amorphous Sb59Se41 (at.%) by r²SCAN with HSE06's shift (remark: a learned potential made the glass; this method failed a lab check: Tauc gap, between like materials) → theoretical optical band gap Eg from the Tauc plot 0.612 eV
Fd-3m ZrW2(100) on I41md NbAs(001) by r²SCAN+rVV10 (remark: the work of separation and contact potential missed their lab checks) → work of separation 3.35 J/m2, contact potential difference -0.27 eV